[r2SCAN meta-GGA] bixbyite diindium trioxide, F-H pair (F(i)–H(i)), charge state 0: Bader charge of In (one atom 2.9 Å from the defect's centre) = 1.96 e, Bader charge of O (one atom 3.1 Å from the defect's centre) = -1.28 e, Bader charge of O (one atom 3.2 Å from the defect's centre) = -1.27 e, Bader charge of O (one atom 3.3 Å from the defect's centre) = -1.28 e, Bader charge of O (one atom 3.5 Å from the defect's centre) = -1.30 e, Bader charge of O (one atom 3.6 Å from the defect's centre) = -1.28 e